NiRh2 in No. 62 | DFT (r2SCAN) | total magnetic moment per atom 0.73 μB per atom